Within harmonic transition-state theory on r2SCAN+rVV10//rev-vdW-DF2, the reaction Mo(CH2CCH2)* → Mo* + CH2CCH2* on Mo(111) (remark: the same calculation in rev-vdW-DF2 missed its lab check on barriers; the saddle has no imaginary mode on a rigid slab) is found to have a log10 k_fwd (s⁻¹) at 200 °C of 4.8, a log10 k_fwd (s⁻¹) at 300 °C of 6.3, a log10 k_fwd (s⁻¹) at 400 °C of 7.4 and a log10 of the reverse rate coefficient in s⁻¹ per surface site at 300 °C, for unit coverages of the reacting species of 8.7. Within harmonic transition-state theory on r2SCAN+rVV10//rev-vdW-DF2, the formation of Ru(acac)* and CH3C(O)CHC(CH2)O* from the adsorbed acetylacetonato complex Ru(CH3C(O)CHC(CH2)O)(acac) on Ru(0001) (acac: acetylacetonate) (remark: the same calculation in rev-vdW-DF2 missed its lab check on barriers; the barrier may be too low, as DFT didn't follow the whole path; DFT didn't follow the whole path; an earlier saddle may be higher) is found to have a log10 k_fwd (s⁻¹) at 200 °C of -1.2, a log10 k_fwd (s⁻¹) at 300 °C of 1.3, a log10 k_fwd (s⁻¹) at 400 °C of 3.1 and a log10 of the reverse rate coefficient in s⁻¹ per surface site at 300 °C, for unit coverages of the reacting species of 3.0.